compound, symmetry, system, functional, calculated Eg [eV]
HfSSe, "P2_1/m, monoclinic", "2D sheet, 1L", HSEsol, 1.45